Simulation summary

## amorphous Si$_{3}$N$_{4}$, surface groups: 4.3 NH$_{2}$/nm² + 4.3 NH/nm², reaction N-H* + Hf(NMe2)4 → N-Hf(NMe2)3* + HNMe2 (Hf(NMe2)4 = tetrakis(dimethylamido)hafnium) at a full inhibitor layer of CF3COOH (bound by CF3COOH + NH2* → C2O2F3* + NH3; 3.4 per nm²), less one molecule per cell,, 1.16 nm² surface unit cell, gas-phase pressure of 10 Pa
transition-state theory on HSE06-D3(BJ)//r2SCAN+rVV10 results
remark: not checked against measurements; its edge-sharing tetrahedra may be unusually reactive; one patch of a glass that a learned potential made; the slab has a lower form; with estimated vibrations
Arrhenius activation energy of the reaction from the adsorbed state (250 °C): 0.84 eV
log10 of the rate constant of the reaction from the adsorbed state in s⁻¹ (250 °C): 1.3
log10 of the reverse rate constant in s⁻¹ (250 °C): 12.1
log10 of the reaction probability per collision (250 °C): -11.5

## bare W(110), reaction [C4H10O3P]H* + HfCp(NMe2)3 → [C4H10O3P]Hf(C5H5)(NMe2)2* + HNMe2 (HfCp(NMe2)3 = (cyclopentadienyl)tris(dimethylamido)hafnium) at a full inhibitor layer of butylphosphonic acid (bound by BuPO3H2 → PC4H10O3* + ½ H2; 5.4 per nm²), less one molecule per cell,, 1.48 nm² cell, gas at 10 Pa
transition-state theory on rev-vdW-DF2//r2SCAN+rVV10 results
remark: not checked against measurements; a higher saddle may lie on the way; an unconfirmed saddle; the reference layer relaxed to a lower form; with estimated vibrations
Arrhenius activation energy of the reaction from the adsorbed state (250 °C): 1.38 eV
log10 of the rate constant of the reaction from the adsorbed state in s⁻¹ (250 °C): -5.1
log10 of the reaction probability per collision (250 °C): -20.5

## a-Al$_{2}$O$_{3}$ (7.2 OH/nm²), reaction O-H* + RuCp2 → O-Ru(C5H5)* + CpH (RuCp2 = bis(cyclopentadienyl)ruthenium), 1.11 nm² surface unit cell, gas-phase pressure of 10 Pa
transition-state theory on ωB97M-V//r2SCAN+rVV10 results
remark: r2SCAN+rVV10 missed its lab check on sticking probabilities; one patch of a glass that a learned potential made; the slab has a lower form
Arrhenius activation energy of the reaction from the adsorbed state (250 °C): 2.33 eV
log10 of the rate constant of the reaction from the adsorbed state in s⁻¹ (250 °C): -10.6
log10 of the reverse rate constant in s⁻¹ (250 °C): 8.0
log10 of the reaction probability per collision (250 °C): -18.8

## a-SiO$_{2}$ (4.1 OH/nm²), reaction O-H* + LaCp3 → O-La(C5H5)2* + CpH (LaCp3 = tris(cyclopentadienyl)lanthanum), 1.45 nm² surface unit cell, gas-phase pressure of 10 Pa
transition-state theory on rev-vdW-DF2//r2SCAN+rVV10 results
remark: this method missed its lab check on sticking probabilities; one patch of a glass that a learned potential made; the slab has a lower form
Arrhenius activation energy of the reaction from the adsorbed state (250 °C): 0.56 eV
log10 of the rate constant of the reaction from the adsorbed state in s⁻¹ (250 °C): 7.1
log10 of the reverse rate constant in s⁻¹ (250 °C): 6.0
log10 of the reaction probability per collision (250 °C): 0.0

## clean TiN(100), reaction RuO4 → RuO3* + O* at a full inhibitor layer of pyridine (bound by pyridine → C5H4N* + ½ H2; 4.5 per nm²), less one molecule per cell,, 1.78 nm² surface unit cell, gas-phase pressure of 10 Pa
transition-state theory on rev-vdW-DF2//r2SCAN+rVV10 results
remark: not checked against measurements; its electronic state is in doubt; with estimated vibrations
Arrhenius activation energy of the reaction from the adsorbed state (250 °C): 0.45 eV
log10 of the rate constant of the reaction from the adsorbed state in s⁻¹ (250 °C): 8.9
log10 of the reverse rate constant in s⁻¹ (250 °C): 10.0
log10 of the forward rate per site in s⁻¹, ignoring the reverse reaction (250 °C): 4.3

## hydroxylated monoclinic ZrO$_{2}$ ($\bar{1}$11) surface with a bridging OH density of 4.5 nm⁻², reaction Hf(NO3)4 → Hf(NO3)3* + NO3*, 1.33 nm² surface unit cell, gas-phase pressure of 10 Pa
transition-state theory on r2SCAN+rVV10 results
remark: this method missed its lab check on sticking probabilities; a higher saddle may lie on the way; includes a rearrangement of the surface; the adsorbed molecule has a nearly broken bond
Arrhenius activation energy of the reaction from the adsorbed state (250 °C): 0.85 eV
log10 of the prefactor of the reaction from the adsorbed state in s⁻¹ (250 °C): 13.8
log10 of the rate constant of the reaction from the adsorbed state in s⁻¹ (250 °C): 5.7
log10 of the forward rate per site in s⁻¹, ignoring the reverse reaction (250 °C): 4.0

## bare Ru(0001), reaction MoCl5 → MoCl4* + Cl* at a full inhibitor layer of butanethiol (bound by BuSH → C4H9S* + ½ H2; 5.7 per nm²), 1.57 nm² cell, gas at 10 Pa
transition-state theory on r2SCAN+rVV10 results
remark: not checked against measurements; each molecule is taken to wait as the bound ion; from a constrained structure, not a true saddle; the adsorbed precursor is ionized, so this holds only at about one per cell; the inhibitors move aside, over an unknown barrier; the top may be a constrained point on the way into the layer; with estimated vibrations
Arrhenius activation energy of the reaction from the adsorbed state (400 °C): 1.98 eV
log10 of the prefactor of the reaction from the adsorbed state in s⁻¹ (400 °C): 12.4
log10 of the rate constant of the reaction from the adsorbed state in s⁻¹ (400 °C): -2.4

## a-HfO$_{2}$ (6.7 OH/nm²), reaction [C3H7O]* + HfCp(NMe2)3 → NMe2* + [C3H7O]Hf(C5H5)(NMe2)2 (HfCp(NMe2)3 = (cyclopentadienyl)tris(dimethylamido)hafnium) at a full inhibitor layer of isopropanol (bound by iPrOH + OH* → C3H7O* + H2O; 5.0 per nm²), less one molecule per cell,, 1.19 nm² surface unit cell, gas-phase pressure of 10 Pa
transition-state theory on optB88-vdW//r2SCAN+rVV10 results
remark: not checked against measurements; from a constrained structure, not a true saddle; one patch of a glass that a learned potential made; with estimated vibrations
Arrhenius activation energy of the reaction from the adsorbed state (250 °C): 4.25 eV
log10 of the rate constant of the reaction from the adsorbed state in s⁻¹ (250 °C): -32.9
log10 of the reaction probability per collision (250 °C): -43.9

## clean Cu(111) surface, reaction MoO2Cl2 → MoO2Cl* + Cl*, 0.88 nm² surface unit cell, gas-phase pressure of 10 Pa
transition-state theory on optB88-vdW//r2SCAN+rVV10 results
remark: r2SCAN+rVV10 missed its lab check on sticking probabilities
Arrhenius activation energy of the reaction from the adsorbed state (250 °C): 0.13 eV
log10 of the rate constant of the reaction from the adsorbed state in s⁻¹ (250 °C): 10.9
log10 of the reverse rate constant in s⁻¹ (250 °C): 7.9
log10 of the forward rate per site in s⁻¹, ignoring the reverse reaction (250 °C): 4.2